According to LDA (VWN), W3Ge (tungsten germanide) [Pm-3n] has a density of states within about 0.2 eV of the Fermi level of 0.484 states/eV per atom.
According to r2SCAN meta-GGA, Ti4VGe3 (titanium vanadium germanide) [I4/mcm] (uniaxial [110] strain of -1.2%) has a lattice constant a of 9.868 Å, a lattice constant c of 5.021 Å, a density of 6.255 g/cm³, a mean distance to the nearest neighbour of 2.574 Å, a shortest distance from Ge to its first shell of neighbours of 2.510 Å and a longest distance from Ge to its first shell of neighbours of 2.883 Å.
According to r2SCAN meta-GGA, MgSc2N [P63/mmc] (+1.5% biaxial strain in the (0001) plane) has a lattice constant a of 3.286 Å, a lattice constant c of 15.69 Å, a density of 2.902 g/cm³, a mean distance to the nearest neighbour of 2.506 Å, a shortest distance from Mg to its first shell of neighbours of 3.286 Å and a longest distance from Mg to its first shell of neighbours of 3.316 Å.
According to DFT (PBEsol), Ti2MnIr2PdAl2 [P-4m2] ((001) biaxial strain, ε = +1.6%) has a volume of 13.9 Å³/atom.
At the DFT (PBEsol) level, Sr6AlInO2 (strontium aluminum indium oxide) [Fm-3m] ((001) biaxial strain, ε = -0.75%) shows a theoretical band gap of 0.00 eV.
According to PET-OMat-S (machine-learned potential), intermetallic TiFe3Ga2 [P4/mmm] has a bulk modulus of 140 GPa.
At the DFT-LDA level, Re3MoS4Te4 [R3m] shows a density of states within about 0.4 eV of the Fermi level of 0.312 states/eV per atom.
At the DFT-LDA level, antifluorite Rb2O (at a pressure of 0.5 GPa) shows a theoretical band gap of 1.30 eV.
According to r2SCAN meta-GGA, AuCu2GaS4 [I-42m] (+2% biaxial strain in the (001) plane) has a theoretical band gap of 0.00 eV.
At the optB86b-vdW level, NpRh2Ge2 [I4/mmm] shows a density of states within about 0.2 eV of the Fermi level of 1.554 states/eV per atom, a spin polarisation near the Fermi level of 70.57 % and a largest spin moment on one atom of 3.756 μB.
At the SCAN+rVV10 level, Sr6TeS4Se [C2/m] (at a pressure of 1 GPa) (remark: doubtful) shows a mean electron mass of 0.40 m_e.
At the RPA@r²SCAN level, intermetallic Zr2PdNi3Al2 [P3m1] shows an energy of formation of -0.65 eV/atom.
According to HSE06 hybrid DFT, Cs2KSnOF5 [I4mm] (-0.8% uniaxial strain along [110]) has a theoretical smallest direct gap of 4.724 eV, an energy relative to the unstrained cell of 0.297 meV/atom and a uniaxial stress, positive in tension of -0.466 GPa.
At the r²SCAN+rVV10 level, intermetallic LiMgBi [Cmcm] shows a density of 5.274 g/cm³, a mean distance to the nearest neighbour of 2.954 Å, a lattice constant a of 3.312 Å, a lattice constant b of 15.72 Å, a lattice constant c of 5.811 Å and a mean distance from the Mg site to its 10 nearest neighbours of 3.282 Å.
According to DFT (PBEsol), Ag2UF8 (silver uranium fluoride) [I4/mmm] has a lowest optical phonon at the zone centre (negative if imaginary) of -54.28 cm⁻¹.
At the r2SCAN meta-GGA level, Cd3Mg2Se4Te [Imm2] shows a mean electron mass of 0.15 m_e.
At the DFT (PBEsol) level, LaCu3Al2 [P6/mmm] shows a lowest optical phonon at the zone centre (negative if imaginary) of -30.39 cm⁻¹.
According to r2SCAN meta-GGA, Rb2HgF6 (rubidium mercury fluoride) [Fm-3m] (uniaxial [001] strain of -1.6%) has an energy relative to the unstrained cell of -0.196 meV/atom and a uniaxial stress, positive in tension of 0.057 GPa.
According to HSE06 hybrid DFT, BeCu2GeTe4 [I-4] has a theoretical band gap of 0.81 eV.
According to r2SCAN meta-GGA, MnSbS2Br [C2/m] has a net moment of 1.00 μB/atom.
At the TM level, intermetallic Rh5Co7 [P3m1] (remark: doubtful: it includes the strain energy of another functional's geometry) shows an energy of formation of 0.07 eV/atom.
At the DFT (PBEsol) level, Ba2FeH6 (barium iron hydride) [Fm-3m] (remark: doubtful) shows a static permittivity of 11.9.
At the WC level, intermetallic SrLa4Mg [P4/mmm] shows a volume of 35.5 Å³/atom.
At the DFT (PBEsol) level, TiMoGe (titanium molybdenum germanide) [Pnma] (at a pressure of 7.5 GPa) shows a density of states within about 0.4 eV of the Fermi level of 0.528 states/eV per atom.